Computed values

Zn4AlVO8 (zinc aluminum vanadium oxide) (space group P2/m), +0.8% axial strain in the [001] direction by MACE-MPA-0 (machine-learned potential) → strain energy 0.373 meV atom⁻¹, longitudinal stress in uniaxial tension (+) or compression (−) 1.406 GPa
orthorhombic NiGe (space group Pnma), uniaxial ε_[100] = +1.6%, ε⊥ = 0 by PET-MAD-S 1.6 (machine-learned potential) → strain energy 2.132 meV atom⁻¹, longitudinal stress in uniaxial tension (+) or compression (−) 3.158 GPa
KLaSn2O6 (potassium lanthanum tin oxide) (space group P4/mmm), +1% (110) biaxial strain by r2SCAN+rVV10 → strain energy 2.723 meV atom⁻¹, direction-averaged in-plane stress σip (positive for tension) 3.238 GPa
ordered SnS1.5Se0.5 (space group P3m1), -2% (0001) biaxial strain by PET-OMat-S+D3(BJ) (machine-learned potential) → strain energy 8.831 meV atom⁻¹, direction-averaged in-plane stress σip (positive for tension) -3.140 GPa